| compound | case | theory | remark | result |
|---|---|---|---|---|
| amorphous ternary oxide containing indium and gallium in a mole ratio of 1 to 5 | Ga atom (bonded to 4 O; 3.55 Å from the defect) at an O vacancy (charge +2; the missing O was bonded to 3 Ga; nearest metals Ga at 2.1 Å, Ga at 2.6 Å, Ga at 2.7 Å, Ga at 3.1 Å and Ga at 3.4 Å) | HSE06 on r2SCAN geometries | such values missed their lab check; a learned potential made the glass; includes a lasting rearrangement of the glass | C_Q (e²qQ/h) of ⁷¹Ga -19.2 MHz |
| glassy InGaZnO4 | Ga atom (bonded to 4 O; to 5 O without the defect; 2.41 Å from the defect) at an O vacancy (charge 0; the missing O was bonded to 2 Ga and 2 Zn; nearest metals Ga at 1.4 Å, Zn at 1.6 Å, Zn at 2.3 Å, Ga at 2.4 Å and Zn at 3.5 Å) | HSE06 on r2SCAN geometries | such values missed their lab check; a learned potential made the glass | C_Q (e²qQ/h) of ⁷¹Ga 19.5 MHz |
| amorphous indium gallium zinc oxide with an atomic ratio of In:Ga:Zn = 1:2:1 | Ga atom (with a share of the trapped electrons; neighbours O at 1.90, 1.90 and 1.95 Å; nearest metal In at 2.60 Å; 2.38 Å from the defect) at interstitial H (charge -1; as a hydroxyl; nearest metals Ga at 2.4 Å, In at 2.5 Å, Ga at 2.8 Å, Ga at 2.9 Å and In at 3.0 Å) | HSE06 on r2SCAN geometries | such values missed their lab check; a learned potential made the glass; it may ionize in a larger cell; metals trap two of the electrons, and in HSE06 such forms are almost never as stable as charge +1; includes a lasting rearrangement of the glass | C_Q (e²qQ/h) of ⁷¹Ga -19.8 MHz; quadrupolar asymmetry parameter η_Q 0.69 |
| glassy Ga2O3 | Ga atom (bonded to 5 O at 1.81 to 2.11 Å), pristine structure from quench run 1 | LAK on r2SCAN geometries | such values missed their lab check; a learned potential made the glass | C_Q (e²qQ/h) of ⁷¹Ga 22.0 MHz |
| amorphous indium gallium zinc oxide with an atomic ratio of In:Ga:Zn = 1:4:1 | Ga atom (bonded to 4 O at 1.80 to 1.90 Å), pristine structure from quench run 1 | LAK on r2SCAN geometries | such values missed their lab check; a learned potential made the glass | C_Q (e²qQ/h) of ⁷¹Ga 22.6 MHz |
| amorphous ternary oxide containing gallium and zinc in a mole ratio of 1 to 5 | Ga atom (bonded to 4 O; 3.36 Å from the defect) at interstitial H (charge -1; as H on metal; nearest metals Zn at 1.7 Å, Zn at 1.8 Å, Zn at 2.6 Å, Zn at 3.3 Å and Zn at 3.3 Å) | HSE06 on r2SCAN geometries | such values missed their lab check; a learned potential made the glass; usually not the lowest form at this charge | C_Q (e²qQ/h) of ⁷¹Ga 10.3 MHz |
| amorphous In-Ga-Zn oxide (In:Ga:Zn = 1:3:6) | Ga atom (bonded to 4 O; 3.18 Å from the defect) at interstitial H (charge -1; as a hydroxyl; nearest metals Zn at 2.5 Å, Zn at 2.5 Å, Zn at 2.6 Å, Zn at 2.8 Å and Zn at 3.0 Å) | LAK on r2SCAN geometries | such values missed their lab check; a learned potential made the glass; it may ionize in a larger cell; metals trap two of the electrons, and in HSE06 such forms are almost never as stable as charge +1 | C_Q (e²qQ/h) of ⁷¹Ga 12.6 MHz |
| amorphous Ga-Zn oxide (Ga:Zn = 2:1) | Ga atom (bonded to 5 O; 3.96 Å from the defect) at an O vacancy (charge +2; the missing O was bonded to 3 Ga; nearest metals Ga at 2.0 Å, Ga at 2.2 Å, Ga at 2.4 Å, Zn at 3.1 Å and Ga at 3.1 Å) | HSE06 on r2SCAN geometries | such values missed their lab check; a learned potential made the glass; the sign means little, as η is near 1 | C_Q (e²qQ/h) of ⁷¹Ga -18.5 MHz |
| amorphous Ga-Zn oxide (Ga:Zn = 1:1) | Ga atom (with a share of the trapped electrons; neighbours O at 1.82, 1.90 and 1.90 Å; nearest metal Ga at 2.36 Å; 1.72 Å from the defect) at an O vacancy (charge 0; the missing O was bonded to 3 Ga; nearest metals Ga at 1.5 Å, Ga at 1.7 Å, Ga at 2.7 Å, Zn at 3.1 Å and Zn at 3.2 Å) | r²SCAN | such values missed their lab check; a learned potential made the glass | C_Q (e²qQ/h) of ⁷¹Ga -18.4 MHz; quadrupolar asymmetry parameter η_Q 0.04 |
| amorphous indium gallium zinc oxide with an atomic ratio of In:Ga:Zn = 5:1:3 | Ga atom (bonded to 4 O; 3.43 Å from the defect) at an O vacancy (charge 0; the missing O was bonded to 1 Ga and 2 Zn; nearest metals Ga at 1.6 Å, Zn at 1.7 Å, Zn at 1.8 Å, In at 3.0 Å and Ga at 3.4 Å) | r²SCAN | such values missed their lab check; a learned potential made the glass | C_Q (e²qQ/h) of ⁷¹Ga -10.5 MHz; quadrupolar asymmetry parameter η_Q 0.37 |
| amorphous Ga-Zn oxide (Ga:Zn = 1:2) | Ga atom (bonded to 5 O; 3.88 Å from the defect) at interstitial H (charge -1; as H on metal; nearest metals Zn at 1.7 Å, Zn at 1.7 Å, Zn at 2.6 Å, Ga at 2.6 Å and Zn at 3.4 Å) | r²SCAN | such values missed their lab check; a learned potential made the glass; usually not the lowest form at this charge | C_Q (e²qQ/h) of ⁷¹Ga 7.6 MHz; quadrupolar asymmetry parameter η_Q 0.89 |
| amorphous Ga-Zn oxide (Ga:Zn = 5:1) | Ga atom (bonded to 4 O; 3.56 Å from the defect) at interstitial H (charge -1; as H on metal; nearest metals Zn at 1.7 Å, Ga at 1.7 Å, Zn at 3.1 Å, Ga at 3.2 Å and Zn at 3.2 Å) | r²SCAN | such values missed their lab check; a learned potential made the glass; usually not the lowest form at this charge; includes a lasting rearrangement of the glass; the sign means little, as η is near 1 | C_Q (e²qQ/h) of ⁷¹Ga 15.3 MHz; quadrupolar asymmetry parameter η_Q 0.96 |